1. monoclinic InGa3As3N (space group #6), +3.6% strain along [001], no Poisson relaxation: PET-MAD-S 1.6 (machine-learned potential) strain energy Es 11.01 meV atom⁻¹, axial stress under uniaxial loading (tensile positive) 4.598 GPa
2. half-Heusler NbFeSb, -2% (001) biaxial strain: PET-MAD-S 1.6 (machine-learned potential) strain energy Es 16.25 meV atom⁻¹, ⟨σ∥⟩ (tension positive) -7.696 GPa